transition-state theory on rev-vdW-DF2//r²SCAN+rVV10 gives tris(dimethylamino)(methyl)silane adsorbed on amorphous SiO$_{2}$ with 4.1×10¹⁴ OH/cm² (at a gas pressure of 10 Pa, in a 1.45 nm² simulation cell) (remark: not checked against measurements; one patch of a glass that a learned potential made; the slab has a lower form) a log10(equilibrium coverage) of the molecularly adsorbed species at 250 °C, as a fraction of sites and with reactions neglected of -5.7.